Calculated properties

1. Fe2RuPt8 (C2/m): DFT (r2SCAN) absolute value of the spin moment μS at the Fe site (SOC included) 3.45 Bohr magnetons, absolute value of the spin moment μS at the Ru site (SOC included) 1.74 Bohr magnetons, absolute value of the spin moment μS at the Pt site (SOC included) 0.34 Bohr magnetons, total spin magnetic moment with spin-orbit coupling 11.11 μB per formula unit